HSE06, intrinsic part, bands filled at 300 K predicts that Bi4InSe7 [#164] has a HSE06 SHC of 26 ħ/e S/cm and a σSH (HSE06, spin ∥ spin current) of 36 ħ/e S/cm.
HSE06, intrinsic part, bands filled at 300 K gives Th3IrTe2 [#12] a HSE06 SHC of -239 ħ/e S/cm and a σSH (HSE06, spin ∥ spin current) of 276 ħ/e S/cm.
HSE06, intrinsic part, bands filled at 300 K predicts that Zr5CdPb3 [P63/mcm] has a HSE06 SHC of -213 ħ/e S/cm and a σSH (HSE06, spin ∥ spin current) of 104 ħ/e S/cm.
HSE06, intrinsic part, bands filled at 300 K gives Zn2TlSb2 [#108] a HSE06 SHC of 441 ħ/e S/cm and a σSH (HSE06, spin ∥ spin current) of 36 ħ/e S/cm.
HSE06, intrinsic part, bands filled at 300 K gives Zr5AlPb3 [P63/mcm] a HSE06 SHC of -233 ħ/e S/cm and a σSH (HSE06, spin ∥ spin current) of 178 ħ/e S/cm.
HSE06, intrinsic part, bands filled at 300 K predicts that Ba3OsO7 [#127] has a HSE06 SHC of 5 ħ/e S/cm and a σSH (HSE06, spin ∥ spin current) of 1 ħ/e S/cm.
HSE06, intrinsic part, bands filled at 300 K predicts that SbTe [P-3m1] has a HSE06 SHC of 128 ħ/e S/cm and a σSH (HSE06, spin ∥ spin current) of 83 ħ/e S/cm.
HSE06, intrinsic part, bands filled at 300 K gives Sc3AsTe3 [#11] a HSE06 SHC of 73 ħ/e S/cm and a σSH (HSE06, spin ∥ spin current) of 50 ħ/e S/cm.
HSE06, intrinsic part, bands filled at 300 K predicts that Si2Se [#63] has a HSE06 SHC of 0 ħ/e S/cm and a σSH (HSE06, spin ∥ spin current) of 0 ħ/e S/cm.
HSE06, intrinsic part, bands filled at 300 K gives HgAs2 [#164] a HSE06 SHC of -6 ħ/e S/cm and a σSH (HSE06, spin ∥ spin current) of 1 ħ/e S/cm.
HSE06, intrinsic part, bands filled at 300 K predicts that Si2S [#63] has a HSE06 SHC of 0 ħ/e S/cm and a σSH (HSE06, spin ∥ spin current) of 0 ħ/e S/cm.
HSE06, intrinsic part, bands filled at 300 K predicts that YHg [#221] has a HSE06 SHC of 190 ħ/e S/cm and a σSH (HSE06, spin ∥ spin current) of 0 ħ/e S/cm.
HSE06, intrinsic part, bands filled at 300 K gives Ta3Ir5 [#65] (remark: without its moments) a HSE06 SHC of 242 ħ/e S/cm and a σSH (HSE06, spin ∥ spin current) of 55 ħ/e S/cm.
HSE06, intrinsic part, bands filled at 300 K predicts that LaS3 [#63] has a HSE06 SHC of 1 ħ/e S/cm and a σSH (HSE06, spin ∥ spin current) of 21 ħ/e S/cm.
HSE06, intrinsic part, bands filled at 300 K predicts that BiNiSe [#198] (remark: without its moments) has a HSE06 SHC of 477 ħ/e S/cm and a σSH (HSE06, spin ∥ spin current) of 1 ħ/e S/cm.
HSE06, intrinsic part, bands filled at 300 K gives D022 TaAl3 [I4/mmm] a HSE06 SHC of 28 ħ/e S/cm and a σSH (HSE06, spin ∥ spin current) of 104 ħ/e S/cm.